DFT results

AlN, Si$_{\mathrm{Al}}$–V$_{\mathrm{N}}$ complex, charge -1, spin 1/2, about Cs symmetry, nucleus: Al with 4 N at 1.89 to 1.91 Å, 3.33 Å from the atom with the most spin, mean of 2 alike; PBEsol on HSE06 geometries (remark: the isotropic part lacks core polarization); isotropic ²⁷Al hyperfine coupling a 20.5 MHz; axial ²⁷Al hyperfine coupling b (A∥ = a + 2b) 1.14 MHz